Simulation summary

## O-precovered Ru(0001) (0.25 ML, hcp sites, 2×2), surface Ru atom (bonded to O and 9 Ru, and to C of the adsorbate; 1.1 Å below the adsorbate-free surface's top heavy atom; one of 2 alike) beside intact adsorbed CF, coverage 0.99 per nm²
r2SCAN on r2SCAN+rVV10 geometries results
remark: at best metastable, as a reacted form is lower
Bader atomic charge q(Ru) in the electronic ground state: 0.33 e
q_Bader(Ru) with the core hole (hole charge included): 0.00 e

## an extra Ru atom in amorphous As2Se3, charge 0, mean over cells
r²SCAN results
remark: a learned potential made the glass; the guest binds to a flaw of the glass in some cells
atoms-in-molecules charge of Ru in the pre-migration state: 0.33 e
N↑ − N↓ in the initial state of migration: 1 Bohr magnetons
Ru nearest-neighbor distance before migration: 2.38 angstrom
lattice strain energy of the amorphous network before the migration jump: 2.69 eV

## Si0.5Ge0.5(100)-(2×1), with one Cl on each dimer atom, Ru atom (in O3Ru; bonded to 3 O, and to Ge of the surface) of reacted RuO4 (split into O2Ru (on Ge and Si), O (on Ge and Si) and O (on Si)), coverage 0.82 per nm²
r2SCAN on r2SCAN+rVV10 geometries results
remark: one random arrangement of the alloy; other products may be lower; less sure, as electrons probably drifted into a level that the hole pulls down
q_Bader(Ru) with the core hole (hole charge included): 0.82 e
ΔN_Bader of the adsorbate (core-hole state minus ground state, overestimates charge transfer): 0.86

## Al2O3 (amorphous, 7.2 surface OH per nm²), Ru atom (in a molecule with no bond to the surface; bonded to 7 C) of intact adsorbed tricarbonyl(2,3-dimethylbutadiene)ruthenium, coverage 0.90 per nm²
r2SCAN on r2SCAN+rVV10 geometries results
remark: one small patch, and a learned potential made the glass; the surface is metastable, as it has a lower form
Bader atomic charge q(Ru) in the electronic ground state: 0.73 e
q_Bader(Ru) with the core hole (hole charge included): 0.36 e
ΔN_Bader of the adsorbate (core-hole state minus ground state, overestimates charge transfer): 0.07

## additional ruthenium atom in the amorphous MgAl2O4 matrix, charge -1, mean over cells' lowest sites
r²SCAN results
remark: a learned potential made the glass
electrons lost by Ru according to Bader charge analysis: -0.86 e
net spin magnetization: 1 Bohr magnetons

## RuAl(110) (clean surface), surface Ru atom (bonded to 6 Al and 4 Ru, and to C of the adsorbate; 0.1 Å above the adsorbate-free surface's top heavy atom; one of 4 alike) beside intact adsorbed MgCp2, coverage 1.00 per nm²
r2SCAN on r2SCAN+rVV10 geometries results
remark: partly dissociated, with a bond stretched by over 18%; at best metastable, as a reacted form is lower
Bader atomic charge q(Ru) in the electronic ground state: -1.62 e
q_Bader(Ru) with the core hole (hole charge included): -1.47 e

## additional ruthenium atom in the amorphous GeO2 matrix, charge 0, mean over cells
r²SCAN results
remark: a learned potential made the glass
atoms-in-molecules charge of Ru in the pre-migration state: 0.90 e
N↑ − N↓ in the initial state of migration: 2 Bohr magnetons
Ru nearest-neighbor distance before migration: 1.88 angstrom
lattice strain energy of the amorphous network before the migration jump: 7.79 eV

## additional ruthenium atom in the amorphous Sc2O3 matrix, charge +2, mean over cells
r²SCAN results
remark: a learned potential made the glass; an electronic state is unsure
Bader charge of Ru at the transition state of migration: 1.02 e
transition-state total magnetic moment for migration: 2 Bohr magnetons
nearest-neighbour distance of Ru at the migration saddle point: 1.92 angstrom
transition-state strain energy of the glass matrix for migration: 4.67 eV

## GaN(10-10) (clean surface), Ru atom (in O4Ru; bonded to 4 O, and to N of the surface) of reacted RuO4 (split into O3Ru (on Ga and N) and O (on Ga)), coverage 1.01 per nm²
r2SCAN on r2SCAN+rVV10 geometries results
remark: other products may be lower; less sure, as electrons probably drifted into a level that the hole pulls down
q_Bader(Ru) with the core hole (hole charge included): 1.38 e
ΔN_Bader of the adsorbate (core-hole state minus ground state, overestimates charge transfer): 0.86